| Compound | Functional | Remark | Result |
|---|---|---|---|
| orthorhombic SrCO₃(101) on a tetragonal ZrO₂(001) substrate | r2SCAN+rVV10 | - | interfacial work of separation 0.898 J m-2; shortest film–substrate distance 2.33 angstrom; interface dipole potential -1.61 eV |
| rutile RuO₂(100) on monoclinic YTaO₄(010) | r2SCAN+rVV10 with HSE06 band edges | this method failed a lab check: a barrier's change between two metals on one substrate | Schottky barrier Φn 3.00 eV; Schottky barrier Φp 2.63 eV |
| tetragonal CoPt(100) on tetragonal HfO₂(100) | r2SCAN+rVV10 with HSE06 band edges | this method failed a lab check: a barrier's change between two metals on one substrate | Schottky barrier Φn 2.41 eV; Schottky barrier Φp 3.89 eV |
| cubic ScN(100) on a rhombohedral Y₆WO₁₂(011̄2) substrate | r2SCAN+rVV10 | - | interfacial work of separation 1.05 J m-2; shortest film–substrate distance 1.99 angstrom; interface dipole potential -0.266 eV |